Simulation summary

With r2SCAN+rVV10, we obtain for the ligand transfer F* + HI → I* + HF, which hands I to a top Al atom (originally bonded to 5 F) on α-AlF3 (11-20) (1.39 nm^2 surface supercell) (remark: not checked against measurements) a binding energy of the reactant on the surface before reaction (negative if bound) of -0.62 eV, a net reaction energy including product desorption, relative to the separated reactants of 0.36 eV, an energy of reaction from the isolated reactants to the adsorbed products, without desorption of -0.74 eV and an energy of the desorbed gaseous product relative to its adsorbed state of 1.09 eV.